tetragonal MgSr2NSb (P4/mmm, no. 123) / DFT-LDA (remark: doubtful: the cell and its end members may not have kept one structure) / energy of mixing ΔE_mix (reference states: Sr3NSb and Mg3NSb, both in space group Pm-3m) 15.15 meV/atom
tetragonal Mg2SrNSb (P4/mmm, no. 123) / PET-OMAD-S (machine-learned potential) (remark: doubtful: the cell and its end members may not have kept one structure) / energy of mixing ΔE_mix (reference states: Sr3NSb and Mg3NSb, both in space group Pm-3m) 90.83 meV/atom